First-principles data

trisilicon tetranitride (C2/m) / r²SCAN, for its lowest face / surface energy 0.96 J/m² / ionisation potential (IP) of the facet 5.38 eV
Ba4As2Te (I-42d), (110) face / r²SCAN+rVV10 / surface energy γ 0.7 J/m²
Ca7Bi4Al4O7 (C2/c) / r²SCAN / magnetic moment per atom 0.0 μB per atom
Gd2AlO3N (I4mm) / HSE06 / computed band gap 2.3 eV
Ni2IrGa3 (Cmmm), (021) face, spin polarisation off / r²SCAN / work function φ 4.7 eV
BeAl2SiN4 (C2221) / r²SCAN / shear elastic modulus 125 GPa / elastic modulus (E) 312 GPa
ZnInGaS4 (I-4) / r²SCAN+rVV10 / magnetic moment per atom 0.0 μB per atom
HfNbO4 (P21/c) / r²SCAN / ΔEf -3.3 eV/atom